formula & case & functional & remark & BE(Ta 4f7/2) relative to the Fermi edge with single-line experimental calibration [eV] \\
\hline
distorted cubic TaN(100) without adsorbates & surface Ta atom (bonded to 5 N, and to F of the adsorbate; 0.5 Å below the adsorbate-free surface's top heavy atom) beside adsorbed atomic F, coverage = 0.65/nm2 & PBEsol ΔSCF on r2SCAN+rVV10 geometries & its lab check passed, but had no case like this; the thin slab distorts; the surface is metastable, as it has a lower form; the slab is probably too thin, so it may be 0.4 eV off; its calibration, in a metal, may not carry over & 24.10 \\